Calculated properties

Ge2SnSiO8 in Immm by MACE-MPA-0 (machine-learned potential) → bulk modulus 208 GPa